DFT results

Ni2Rh (space group Immm)
functional: DFT-r2SCAN
elastic modulus c44: 144 GPa
elastic modulus c55: 72.7 GPa
elastic modulus c66: 155 GPa